Calculated properties

| Compound | Space group | Case | Functional | Remark | Result |
|---|---|---|---|---|---|
| LuScO3 | R3c | - | r2SCAN | - | misfit strain for the best symmetry-preserving match to GaN(0001) 0.5 %; minimum matching area on GaN(0001) within 2% lattice mismatch 26 Å²; epitaxial strain on GaN(0001) (best simple symmetry-preserving lattice match) 0.5 %; lattice mismatch strain with the GaN(0001) substrate at the best simple match 0.5 % |
| Ta2N3Cl (001) | C2/m | - | r2SCAN | - | surface energy per unit area 0.15 J/m^2 |
| P42/mnm IrO2(110) on F-43m BeS(110) | - | - | r2SCAN+rVV10 with HSE06 band edges | this method failed a lab check: a barrier's change between two metals on one substrate | φBn 1.89 eV; φBp 2.18 eV |
| cubic SrO(100) contacted by orthorhombic Ag3Sn(100) | - | - | r2SCAN+rVV10 with HSE06 band edges | this method failed a lab check: a barrier's change between two metals on one substrate | φBn 2.70 eV; φBp 2.07 eV |
| P63/mmc Ti(10-10) on Fm-3m CoO(100) | - | - | r2SCAN+rVV10 | - | minimum interfacial distance 1.86 Å |
| hexagonal GaN(10-10) contacted by tetragonal TaNi2(001) | - | - | r2SCAN+rVV10 with HSE06 band edges | this method failed a lab check: a barrier's change between two metals on one substrate | φBn 1.29 eV; φBp 1.91 eV |
| La2Y2O5(O2) | P-3m1 | - | HSE06 | - | calculated smallest valence-to-conduction band separation at the same k-point 4.88 eV; calculated band gap with SOC 4.73 eV |
| copper containing dissolved tantalum | - | - | r2SCAN | - | stacking-fault energy slope -0.376 mJ/m² per at.%; stacking-fault energy γSF of the unalloyed metal 51.1 mJ/m²; volume increase per atom of solute in solid solution 7.86 Å³ |
| R-3c AlF3(01-12) on Cmc21 Ge2ON2(010) | - | - | r2SCAN+rVV10 with HSE06 band edges | - | valence band lineup (AlF3 measured from Ge2ON2) -3.47 eV; conduction band lineup (AlF3 measured from Ge2ON2) 2.82 eV |
| trigonal MgBr2(0001) grown on hexagonal MoS2(0001), fit 2 | - | - | r2SCAN+rVV10 | - | work of interfacial separation 0.226 J/m^2; minimum interfacial distance 3.50 Å; interfacial dipole energy -0.150 eV |
| PbTiO3/NaSbO3 heterojunction on NaNbO3(001) | - | - | a dielectric-dependent hybrid + SOC | this method failed a lab check: barrier for electrons | conduction band lineup (NaSbO3 measured from PbTiO3) -0.960 eV |
| cubic Pt(100) grown on hexagonal NbN(10-12) | - | - | r2SCAN+rVV10 | - | work of interfacial separation 5.67 J/m^2; minimum interfacial distance 2.45 Å; contact potential Vc 1.79 eV |
| In0.5Ga0.5As/In0.125Al0.1875Ga0.6875As on In0.25Al0.75As(001) | - | - | HSE06 + SOC | - | conduction band lineup (In0.125Al0.1875Ga0.6875As measured from In0.5Ga0.5As) 0.327 eV; valence band lineup (In0.5Ga0.5As measured from In0.125Al0.1875Ga0.6875As) 0.140 eV; calculated bandgap of In0.5Ga0.5As 0.727 eV; calculated bandgap of In0.125Al0.1875Ga0.6875As 1.19 eV |
| cubic MgO(100) grown on tetragonal Sr4P2O(001) | - | - | r2SCAN+rVV10 | - | work of interfacial separation 0.590 J/m^2; minimum interfacial distance 2.60 Å; interfacial dipole energy -0.169 eV |
| Zn2MnO3 | Pmc21 | partner: Pt(111), face: (1 0 0) | r2SCAN | - | r2SCAN work of adhesion to Pt(111) 2.26 J/m^2 |
| SrCuAlSi2S7 | P31 | - | HSE06 | - | calculated E_gap 2.78 eV |
| cubic PbTe(100)/tetragonal Rb2CaH4(001) interface | - | - | r2SCAN+rVV10 with HSE06 band edges | - | valence band lineup (PbTe measured from Rb2CaH4) 1.84 eV; conduction band lineup (PbTe measured from Rb2CaH4) -2.20 eV |
| cubic LiBr(110) grown on hexagonal AlN(11-20) | - | - | r2SCAN+rVV10 | - | work of interfacial separation 0.860 J/m^2; minimum interfacial distance 1.91 Å; interfacial dipole energy -0.360 eV |
| tetragonal CaZnF4(112) grown on tetragonal TeO2(110) | - | - | r2SCAN+rVV10 | - | work of interfacial separation 0.616 J/m^2; minimum interfacial distance 1.94 Å; interfacial dipole energy 1.46 eV |
| Fm-3m Cu(100) on I41/a CaWO4(001) | - | - | r2SCAN+rVV10 | this method failed a lab check: work of separation | work of interfacial separation 0.721 J/m^2 |
| Sc3Ir/a-Al2O3 interface | - | - | r2SCAN with HSE06 band edges | a learned potential made the glass; doubtful | φBp 4.95 eV |
| monoclinic HfTe3(001) grown on tetragonal PbF4(001) | - | - | r2SCAN+rVV10 | this method failed a lab check: work of separation | work of interfacial separation 0.444 J/m^2 |
| orthorhombic Sb2Se3(101)/monoclinic Cu2SiSe3(010) interface | - | - | r2SCAN+rVV10 with HSE06 band edges | - | valence band lineup (Sb2Se3 measured from Cu2SiSe3) -0.670 eV; conduction band lineup (Sb2Se3 measured from Cu2SiSe3) -0.743 eV |
| Ru2Si/BAs(110) | - | - | r2SCAN | - | interface energy 1.25 J/m^2 |
| Ni(001)/K2NiF4-type Sr2TiO4(001) interface | - | - | r2SCAN+rVV10 | - | equilibrium interfacial distance d0 2.36 Å |
| P-3m1 TiSe2(0001) on Fm-3m ZrC(100) | - | - | r2SCAN+rVV10 | - | work of interfacial separation 0.694 J/m^2; minimum interfacial distance 2.93 Å; contact potential Vc 1.38 eV |
| V16Zn5Ga3C6 | P-6m2 | - | r2SCAN | - | cell volume per atom 12.3 Å3/atom |
| Ti3Ta5C4 | R3m | - | r2SCAN | with spin-orbit coupling | energy above the lowest-energy combination of other phases 31 meV atom⁻¹ |
| tetragonal ZrO2(100)/SnSe(100) (Pnma) interface | - | - | r2SCAN+rVV10 with HSE06 band edges | - | valence band lineup (ZrO2 measured from SnSe) -2.90 eV; conduction band lineup (ZrO2 measured from SnSe) 1.81 eV |
| Li2TaIr4Al | P4/mmm | - | PBEsol | - | heat of formation -0.58 eV/atom |
| DyCu2Si2 | I4/mmm | - | r2SCAN | - | cell volume per atom 15.5 Å3/atom |
| cubic YZn(110) grown on cubic GeTe(110) | - | - | r2SCAN+rVV10 | - | minimum interfacial distance 2.46 Å; interfacial dipole energy -1.32 eV |